Crystal	Symmetry	System	Functional	Remark	Substitution energy [eV]
Ti	P6/mmm	Co substituting for Ti (11-fold site), 1 in 36	MACE-MPA-0 (machine-learned potential)	-	-0.41
In5Ga3As8	Pmm2	Sn substituting for As (site 1 of 6), 1 in 16	GGA-PBEsol	doubtful	1.24
monoclinic Au3Ni	C2/m, #12	Pd_Ni, site fraction 1/8	HSE	-	-0.91
cubic RuMo3	Pm-3n, #223	Cu_Ru, site fraction 1/8	HSE	doubtful: it includes the strain energy of another functional's geometry	0.72
triclinic Ta3S5	P1, #1	As_S (site 7 of 10), site fraction 1/20	r2SCAN+D3(BJ)+SOC	doubtful: it includes the strain energy of another functional's geometry	2.31
trigonal tantalum disilicide	P3_212, #153	Na_Ta, site fraction 1/9	PET-OMAD-S (machine-learned potential)	-	3.94
Co2AuSn4	R-3m	Cu substituting for Co, 1 in 8	LAK	doubtful: it includes the strain energy of another functional's geometry	-0.54
orthorhombic Zr4PN2	Cmcm, #63	O_N, site fraction 1/8	GGA-PBEsol	-	-1.38